Within r²SCAN+rVV10, Pnma La2TiO5(001) on P-3m1 CaCd2As2(0001) is found to have a work of interfacial separation of 0.893 J/m2, a shortest interfacial contact distance of 2.21 Å and an interface dipole Δ of -1.23 eV.
Within r²SCAN+rVV10 with HSE06 band edges, a Cu3AsS4(110)/AlGaN2(010) [wurtzite (10-10)] junction is found to have a valence band offset Ev(Cu3AsS4) − Ev(AlGaN2) of 1.36 eV and a conduction band offset Ec(Cu3AsS4) − Ec(AlGaN2) of -2.06 eV.
the InAs/Zn0.5Cd0.5Se0.25Te0.75 heterojunction grown on InAs(110) was studied in HSE06 with spin–orbit coupling (remark: this method failed a lab check: barrier for electrons), where its conduction band offset Ec(Zn0.5Cd0.5Se0.25Te0.75) − Ec(InAs) equals 0.986 eV.
TbMg(100) deposited on body-centered cubic W(111), fit 3 was studied in r²SCAN+rVV10, where its work of interfacial separation equals 3.66 J/m2, its shortest interfacial contact distance equals 2.69 Å and its work function difference (TbMg minus W) equals -1.35 eV.
Within r2SCAN meta-GGA, the interface between Bi and InGaAs2(001) is found to have an interfacial energy γ of 0.580 J/m2.
Within r²SCAN+rVV10, RbCl(100) deposited on Ge(100) is found to have a work of interfacial separation of 0.273 J/m2, a shortest interfacial contact distance of 2.49 Å and an interface dipole Δ of -1.34 eV.
a CsO(011)/SnO2(100) junction was studied in r²SCAN+rVV10 with HSE06 band edges, where its valence band offset Ev(CsO) − Ev(SnO2) equals 2.95 eV and its conduction band offset Ec(CsO) − Ec(SnO2) equals 3.32 eV.
Within r²SCAN+rVV10, SmRh(110) deposited on As2S3(010) (remark: this method failed a lab check: work of separation) is found to have a work of interfacial separation of 2.13 J/m2.
Within r²SCAN+rVV10, 1L-HfS2 supported on Ti2CCl2 is found to have a work of adhesion W_adh for rigid separation of 0.240 J/m2, an interface distance d of 3.31 Å, a contact work function of 4.64 eV and a vacuum-level shift ΔE_vac upon sheet adsorption of 0.502 eV.
ScSi on Ge(110) was studied in r2SCAN meta-GGA, where its interfacial energy γ equals 0.226 J/m2.
a CdZnTe2(001) [zincblende (100)]/As2O5(100) junction was studied in r²SCAN+rVV10 with HSE06 band edges, where its valence band offset Ev(CdZnTe2) − Ev(As2O5) equals 3.48 eV and its conduction band offset Ec(CdZnTe2) − Ec(As2O5) equals 1.22 eV.
Within r²SCAN+rVV10, ScPt(110) deposited on BaSe3(101) (remark: this method failed a lab check: work of separation) is found to have a work of interfacial separation of 2.24 J/m2.
Au(111) deposited on ZnCr2O4(111), fit 3 was studied in r²SCAN+rVV10, where its shortest interfacial contact distance equals 2.14 Å and its interface dipole Δ equals -0.227 eV.
Within r²SCAN+rVV10 with HSE06 band edges, TaAs(103) on top of NaYS2(0001) (remark: this method failed a lab check: a barrier's change between two metals on one substrate) is found to have a ΦBn of 2.83 eV and a ΦBp of 0.350 eV.
Fm-3m Pt(111) on Pm-3m BaNbO3(111) was studied in r²SCAN+rVV10, where its work of interfacial separation equals 4.37 J/m2, its shortest interfacial contact distance equals 2.50 Å and its work function difference (Pt minus BaNbO3) equals 1.75 eV.
an InN(10-10)/La4Ti3O12(10-14) junction was studied in r²SCAN+rVV10 with HSE06 band edges, where its valence band offset Ev(InN) − Ev(La4Ti3O12) equals 1.67 eV and its conduction band offset Ec(InN) − Ec(La4Ti3O12) equals -2.14 eV.